formula; system; theory; remark; result
transition state of the gas-phase ligand metathesis of AlH(CH₃)₂ with SiH₂Cl₂ yielding AlH(CH₃)Cl and SiH₂ClCH₃; singlet path; ωB97X-D3(BJ); -; "bond-breaking Al···C distance 2.13 Å; bond order (Mayer) of the Al–C bond undergoing cleavage 0.51; bond-breaking Si···Cl distance 2.34 Å; bond order (Mayer) of the Si–Cl bond undergoing cleavage 0.62; length of the forming Al–Cl bond 2.24 Å; Mayer bond order of the forming Al-Cl bond 0.69"
intermediate of the gas-phase ligand exchange Ni(CH2CHCH2)Cp + Al(CH3)2Cl → NiCpCl + Al(CH2CHCH2)(CH3)2; singlet, with both the old and the new bonds; ωB97X-D3(BJ); spin-contaminated; "separation of the aluminum and carbon atoms between which the reaction forms a bond 2.05 Å; Mayer bond order of the new Al–C bond made by the reaction 0.81"
gas-phase ligand exchange AlH(CH3)2 + AlH(CH3)2 → AlH2(CH3) + Al(CH3)3; -; ωB97X-D3(BJ); -; "Al-C distance (reacting bond in the reactant) 1.95 Å; Al-C Mayer bond order (reacting bond in the reactant) 1.06; Al-H distance (reacting bond in the reactant) 1.59 Å; Al-H Mayer bond order (reacting bond in the reactant) 0.94; Hirshfeld charge on the Al in the reactant 0.55 e"
transition state of the gas-phase reaction Al(CH3CH(CH3)O)(CH3)2 + SiF(OH)(OSiH3)2 → Al(OSiF(OSiH3)2)(CH3CH(CH3)O)(CH3) + CH4; "singlet path; second reactant: a molecular model of a silanol beside a fluoride; surface modeled: silica"; ωB97X-D3(BJ); -; "bond-breaking Al···C distance 2.09 Å; bond order (Mayer) of the Al–C bond undergoing cleavage 0.76; bond-breaking H···O distance 1.16 Å; bond order (Mayer) of the H–O bond undergoing cleavage 0.46; length of the forming Al–O bond 1.88 Å; Mayer bond order of the forming Al-O bond 0.62"
gaseous AlMe2(NEt2); name: (diethylamido)dimethylaluminium; ωB97X-D3(BJ); -; "Al–C distance (center to ligand) 1.955 Å; distance between the aluminum and nitrogen atoms 1.780 Å; C–Al–C angle 124 °; θ_C-Al-N 118 °"
gas-phase reaction Al(CH₃)₃ + HCOOH → Al(HCOO)(CH₃)₂ + CH₄; -; ωB97X-D3(BJ); -; "internuclear separation of the reacting Al–C bond in the first reactant 1.96 Å; MBO of the reacting Al–C bond in reactant 1 1.05; q(Al) (Hirshfeld, reactant 1) 0.59 e; separation between the H and O atoms of the second reactant's reacting bond 0.97 Å; H-O Mayer BO (reacting bond, reactant 2) 0.95"
transition state of the gas-phase ligand exchange MoH2Cp2 + AlH3 → MoH3Cp + AlH2Cp; triplet path; ωB97X-D3(BJ); -; "length of the forming Al–C bond 2.73 Å; Mayer bond order of the forming Al-C bond 0.26"
product complex of the gas-phase ligand exchange Pt(CH3)2(cod) + AlCl3 → Pt(CH3)(cod)Cl + Al(CH3)Cl2; "singlet; cod: 1,5-cyclooctadiene"; ωB97X-D3(BJ); -; "separation of the aluminum and carbon atoms between which the reaction forms a bond 1.94 Å; Mayer bond order of the new Al–C bond made by the reaction 1.11"
the reactant complex of the gas-phase ligand exchange Ti(CH3)Cl3 + AlH3 → TiHCl3 + AlH2(CH3); singlet; ωB97X-D3(BJ); -; "separation of the aluminum and carbon atoms between which the reaction forms a bond 3.90 Å; Mayer bond order of the new Al–C bond made by the reaction 0.00"
gaseous [AlMe2(SMe)]2; -; PBE0-D3(BJ); -; "r(Al-C) between the central atom and the ligand 1.960 Å; r(Al-S) between the central atom and the ligand 2.369 Å; central Al atomic charge from intrinsic atomic orbitals 0.90 e; net Bader charge on the Al center 2.31 e; interatomic distance between the two central atoms 3.149 Å"
the transition state of the gas-phase ligand exchange Ru(EtCp)2 + Al(CH3)3 → Ru(EtCp)(CH3) + Al(EtCp)(CH3)2; singlet path, step 2 of 2; ωB97X-D3(BJ); -; "separation of the aluminum and carbon atoms between which the reaction forms a bond 2.31 Å; Mayer bond order of the new Al–C bond made by the reaction 0.90"
intermediate in the gas-phase formation of CoCl(CO)₃ and Al(CH₂CHCH₂)(CH₃)₂ from Co(CH₂CHCH₂)(CO)₃ and Al(CH₃)₂Cl via ligand exchange; singlet, with both the old and the new bonds; ωB97X-D3(BJ); -; "separation of the aluminum and carbon atoms between which the reaction forms a bond 2.22 Å; Mayer bond order of the new Al–C bond made by the reaction 0.69"